Simulation summary

Formula & Space group & Case & Method & Remark & Solution energy (Rh-rich, Mg from bulk Mg) [eV] & Solution energy (Al-rich, Mg from bulk Mg) [eV] \\
\hline
RhAl (rhodium aluminide) & #221 & Mg-on-Rh substitution (MgRh), chemical potentials bounded by the elemental phases or spontaneous vacancy formation, competing compounds not considered & RPBE on r²SCAN geometries & not checked against measurements & 2.50 & 0.91 \\